At the SevenNet-0 (machine-learned potential) level, Ir<sub>3</sub>RuS<sub>8</sub> (iridium ruthenium sulfide) in R-3 shows a bulk modulus of 139 GPa.
At the HSE06 hybrid DFT level, CaCd<sub>2</sub>SSe<sub>2</sub> in Imm2 shows a bulk modulus of 47 GPa.
According to SevenNet-l3i5 (machine-learned potential), Ca2IrO4 in I4/mmm has a bulk modulus of 153 GPa.
At the rVV10 level, Mn<sub>2</sub>GeI<sub>6</sub> in C2/m shows a bulk modulus of 21 GPa.
According to DFT (PBEsol), MnPt<sub>4</sub>Zn intermetallic in P4/mmm (remark: not the ground state) has a bulk modulus of 219 GPa.
At the MACE-MPA-0 (machine-learned potential) level, Ni<sub>5</sub>Al<sub>4</sub>Ge (nickel aluminum germanide) in P4/mmm shows a bulk modulus of 161 GPa.
At the PBEsol+D3(BJ)-ATM level, SrGeF<sub>6</sub> in Fm-3m shows a bulk modulus of 56 GPa.
At the PET-MAD-S 1.6 (machine-learned potential) level, Zr<sub>3</sub>Nb<sub>5</sub>Si<sub>8</sub> (zirconium niobium silicide) in Pm shows a bulk modulus of 167 GPa.
At the DFT (PBEsol) level, SrAl2PtO6 in R-3 shows a bulk modulus of 120 GPa.
At the MEAM (force field) level, Cr<sub>2</sub>Fe intermetallic in Fmmm shows a bulk modulus of 187 GPa.
At the r2SCAN meta-GGA level, TiNi<sub>7</sub> intermetallic in P-6m2 shows a bulk modulus of 211 GPa.
According to PET-OMAD-S (machine-learned potential), CaSc2CSn in P4/mmm has a bulk modulus of 84 GPa.